First-principles data

- amorphous In-Ga-Zn-O (In:Ga:Zn = 1:3:6), O atom (neighbours Ga at 1.84 Å (which has 4 O), Zn at 1.91 Å (4 O), Zn at 2.07 Å (4 O); 2.6 Å from the defect) at interstitial H (charge -1; as H on metal; nearest metals Zn at 1.6 Å, Zn at 1.8 Å, Ga at 2.5 Å, Zn at 3.1 Å and Zn at 3.3 Å): HSE06 ΔSCF on r²SCAN geometries (remark: not checked against measurements; a learned potential made the glass; usually not the lowest form at this charge; without the cell's charged background, about 0.2 eV higher per unit of positive charge) core-level O 1s binding-energy shift (relative to its element's mean in the defect-free film) -0.47 eV
- SiO$_2$/Si(110) interface, O atom (bonded to 2 Si at 1.64 to 1.67 Å with an angle of 141°; 2.6 Å from the defect's centre; 0.4 Å into the Si from the interface) at a Si vacancy (charge -1; spin moment 1 μB; 2.9 Å into the Si from the interface) in a stack: HSE06 ΔSCF (remark: atoms' shifts narrowly missed their lab check; one small model of the interface; the mean of any spin-split line) core-level O 1s binding-energy shift (relative to the same atom without the defect) -0.28 eV
- bilayer of a-Al$_2$O$_3$ on top of a-InGa$_3$Zn$_2$O$_8$, O atom (bonded to 1 H at 1.00 Å, 1 Al at 1.74 Å and 1 In at 2.13 Å; bonded to the added H; 2.1 Å into the amorphous InGa3Zn2O8 from the interface) at N on O's site with added H (charge +6; 1.6 Å into the amorphous InGa3Zn2O8 from the interface) in a stack: HSE06 ΔSCF (remark: atoms' shifts narrowly missed their lab check; one small model of the interface; includes a wider rearrangement of the stack; an unsure alignment) core-level O 1s binding-energy shift (relative to the mean line inside the amorphous InGa3Zn2O8 without the defect) 1.89 eV
- beta-gallium oxide (No. 12), lithium–chlorine complex (Li$_{\mathrm{Ga}}$–Cl$_{\mathrm{O}}$), charge -1, on the Ga site with 4 O at 1.84 to 1.87 Å and the O site with 3 Ga at 1.84 to 1.94 Å, atom: O with 2 Ga at 1.78 to 1.83 Å and 1 Li at 1.81 Å, 1.8 Å from the defect: PBEsol ΔSCF on r²SCAN geometries (remark: such values missed their lab check) core-level O 1s binding-energy shift (relative to the same site in the perfect crystal) -1.62 eV, core-level O 1s binding-energy shift (relative to the mean over O's sites in the perfect crystal) -1.51 eV
- amorphous In-Ga-Zn-O (In:Ga:Zn = 2:3:1), O atom (of a hydroxyl; neighbours Ga at 1.90 Å (which has 5 O), In at 2.22 Å (6 O), In at 2.54 Å (4 O); H at 0.977 Å; 0.98 Å from the defect) at interstitial H (charge -1; as a hydroxyl; nearest metals Ga at 2.3 Å, In at 2.7 Å, In at 2.8 Å, In at 3.1 Å and Ga at 3.2 Å): r²SCAN ΔSCF (remark: a learned potential made the glass; it may ionize in a larger cell; metals trap two of the electrons, and in HSE06 such forms are almost never as stable as charge +1; without the cell's charged background, about 0.2 eV higher per unit of positive charge) core-level O 1s binding-energy shift (relative to its element's mean in the defect-free film) 1.67 eV
- amorphous ternary oxide containing gallium and zinc in a mole ratio of 1 to 5, O atom (of a hydroxyl; neighbours Zn at 2.02 Å (which has 4 O), Zn at 2.06 Å (5 O), Zn at 2.06 Å (4 O); H at 0.975 Å; 0.97 Å from the defect) at interstitial H (charge +1; as a hydroxyl; nearest metals Zn at 2.4 Å, Zn at 2.4 Å, Zn at 2.5 Å, Zn at 2.6 Å and Zn at 2.8 Å): LAK ΔSCF on r²SCAN geometries (remark: a learned potential made the glass; includes a lasting rearrangement of the glass; without the cell's charged background, about 0.2 eV higher per unit of positive charge) core-level O 1s binding-energy shift (relative to its element's mean in the defect-free film) 1.75 eV
- amorphous HfO2 on amorphous InGaZnO4, O atom (bonded to 1 H at 0.97 Å and 2 Hf at 2.09 to 2.22 Å; bonded to the added H; 6.0 Å into the amorphous HfO2 from the interface) at an O vacancy with added 2 H (charge +4; 5.3 Å into the amorphous HfO2 from the interface) in a stack: HSE06 ΔSCF (remark: atoms' shifts narrowly missed their lab check; one small model of the interface; includes a wider rearrangement of the stack; the passivant doesn't stay bonded at the defect) core-level O 1s binding-energy shift (relative to the mean line inside the amorphous HfO2 without the defect) 2.26 eV
- cubic indium oxide, vacancy–gallium complex (V$_{\mathrm{In}}$–Ga$_{\mathrm{In}}$), charge -1, on the In site with 6 O at 2.13 to 2.23 Å, atom: O with 1 O at 1.50 Å and 2 In at 2.26 to 2.29 Å, 1.9 Å from the defect: PBEsol ΔSCF on r²SCAN geometries (remark: such values missed their lab check) core-level O 1s binding-energy shift (relative to the perfect crystal) 0.99 eV
- Al$_2$O$_3$ (amorphous) on WSe$_2$ (monolayer), O atom (bonded to 1 H at 0.97 Å and 2 Al at 1.78 to 2.04 Å; 0.0 Å from the defect's centre; 1.7 Å into the amorphous Al2O3 from the interface) at an O dangling bond (backed by one Al) (charge -1; 1.7 Å into the amorphous Al2O3 from the interface) in a stack: PBEsol ΔSCF on HSE06+D3(BJ) geometries (remark: atoms' shifts narrowly missed their lab check; one small model of the interface; includes a wider rearrangement of the stack; a bond of the stack has broken; the defect has rebonded away from its first site) core-level O 1s binding-energy shift (relative to the same atom without the defect) 0.32 eV, initial-state part of the O 1s shift (relative to the same atom without the defect) 0.01 eV, final-state (screening) part of the O 1s shift (relative to the same atom without the defect) 0.31 eV
- α-cristobalite SiO$_2$(101) surface with 2.4 OSi(CH3)3 and 2.4 OH groups per nm², O atom (in a molecule with no bond to the surface; bonded to H and P; donating an H bond to O; one of 2 alike) of intact adsorbed BuPO3H2, coverage = 0.61/nm2: PBEsol ΔSCF on r²SCAN+rVV10 geometries (remark: not checked against measurements; one of several forms of this termination) core-level O 1s binding-energy shift (relative to O bonded to H and P in gaseous BuPO3H2) -1.73 eV
- HZO (No. 7), titanium–magnesium complex (Ti$_{\mathrm{Hf}}$–Mg$_{\mathrm{Hf}}$), polar orthorhombic phase, Hf and Zr in alternate (001) planes, charge -2, atom: O with 1 Ti at 1.80 Å, 1 Zr at 2.21 Å and 1 Mg at 2.30 Å, 1.8 Å from the defect: r²SCAN ΔSCF (remark: such values missed their lab check) core-level O 1s binding-energy shift (relative to the same site in the perfect crystal) -0.41 eV, core-level O 1s binding-energy shift (relative to the mean over O's sites in the perfect crystal) -0.63 eV, initial-state part of the O 1s shift (relative to the same site in the perfect crystal) -0.05 eV, final-state (screening) part of the O 1s shift (relative to the same site in the perfect crystal) -0.36 eV
- amorphous InGaZnO$_4$ with a low mass density of 5.24 g cm⁻³, O atom (neighbours Ga at 1.82 Å (which has 4 O), In at 2.16 Å (5 O), In at 2.19 Å (6 O); 3.47 Å from the defect) at an O vacancy with one H 2.3 Å away (charge +1; as H on metal; the missing O was bonded to 1 In, 1 Ga and 1 Zn; the metals nearest to the vacant site are In at 2.1 Å, Zn at 2.4 Å, Ga at 3.3 Å, In at 3.5 Å and Zn at 3.7 Å): LAK ΔSCF on r²SCAN geometries (remark: not checked against measurements; a learned potential made the glass; includes a lasting rearrangement of the glass; without the cell's charged background, about 0.2 eV higher per unit of positive charge) core-level O 1s binding-energy shift (relative to its element's mean in the defect-free film) -0.35 eV
- aminated (001) surface of monoclinic HfO$_2$ with 3.8 bridging NH$_2$ and 3.8 bridging OH groups per nm², O atom (bonded to C) of intact adsorbed CO2, coverage = 0.95/nm2: HSE06 ΔSCF on r²SCAN+rVV10 geometries (remark: not checked against measurements; the surface is metastable, as it has a lower form; at best metastable, as a reacted form is lower) core-level O 1s binding-energy shift (relative to O bonded to C in gaseous CO2) -5.77 eV
- SiO2 on Si3N4, O atom (bonded to 1 Si at 1.66 Å and 1 As at 1.80 Å with an angle of 115°; bonded to the added As; 1.0 Å into the amorphous Si3N4 from the interface) at a Si dangling bond (backed by two N and one O) with As in place of the Si (charge 0; 0.4 Å into the amorphous Si3N4 from the interface) in a stack: HSE06 ΔSCF (remark: atoms' shifts narrowly missed their lab check; one small model of the interface) core-level O 1s binding-energy shift (relative to the same atom without the defect) -0.59 eV
- pristine Mo(110), O atom (bonded to C and Ti, and to Mo of the surface; one of 2 alike) of intact adsorbed Ti(OiPr)4, coverage = 0.65/nm2: RPBE ΔSCF on r²SCAN+rVV10 geometries (remark: not checked against measurements) core-level O 1s binding-energy shift (relative to O bonded to C and Ti in gaseous Ti(OiPr)4, after adding the adsorbate-free surface's work function) -0.09 eV
- amorphous In-Ga-Zn-O (In:Ga:Zn = 3:2:1), O atom (neighbours Ga at 1.86 Å (which has 4 O), In at 2.14 Å (5 O), In at 2.17 Å (5 O); 2.06 Å from the defect) at an O vacancy (charge +2; the missing O was bonded to 3 In; nearest metals In at 2.0 Å, In at 2.3 Å, In at 2.4 Å, Ga at 3.1 Å and Ga at 3.4 Å): LAK ΔSCF on r²SCAN geometries (remark: not checked against measurements; a learned potential made the glass; without the cell's charged background, about 0.2 eV higher per unit of positive charge) core-level O 1s binding-energy shift (relative to its element's mean in the defect-free film) 0.74 eV
- amorphous ternary oxide containing indium and gallium in a mole ratio of 2 to 1, O atom (neighbours Ga at 1.91 Å (which has 6 O), Ga at 1.98 Å (5 O), In at 2.05 Å (5 O), In at 2.55 Å (6 O); 2.38 Å from the defect) at an O vacancy holding one H (charge -1; as H on metal; the missing O was bonded to 2 In and 1 Ga; nearest metals Ga at 1.9 Å, In at 2.1 Å, In at 2.3 Å, In at 3.2 Å and Ga at 3.3 Å): HSE06 ΔSCF on r²SCAN geometries (remark: not checked against measurements; a learned potential made the glass; metals trap two of the electrons, and in HSE06 such forms are almost never as stable as charge +1; without the cell's charged background, about 0.2 eV higher per unit of positive charge) core-level O 1s binding-energy shift (relative to its element's mean in the defect-free film) -0.13 eV
- bilayer of a-HfO$_2$ on top of a-Al$_2$O$_3$, O atom (bonded to 3 Al at 1.72 to 1.83 Å; 2.3 Å from the defect's centre; 2.6 Å into the amorphous Al2O3 from the interface) at an O vacancy (charge 0; 4.2 Å into the amorphous Al2O3 from the interface) in a stack: r²SCAN ΔSCF on HSE06 geometries (remark: atoms' shifts narrowly missed their lab check; one small model of the interface) core-level O 1s binding-energy shift (relative to the same atom without the defect) 0.01 eV
- hydroxylated (0001) slab of hexagonal La$_2$O$_3$ (OH coverage: 10.0 nm⁻²), surface O atom (bonded to 3 La, and to In of the adsorbate; 0.8 Å below the adsorbate-free surface's top heavy atom) beside the adsorbed product of the step O-H* + InMe3 → O-InMe2* + CH4, coverage = 0.83/nm2: HSE06 ΔSCF on r²SCAN+rVV10 geometries (remark: its lab check passed, but had no case like this; one of several forms of this termination; the surface is metastable, as it has a lower form; the substrate's O line converged slowly; the product may have lower forms; a little less sure, as it converged slowly) core-level O 1s binding-energy shift (relative to the substrate's own line) 0.60 eV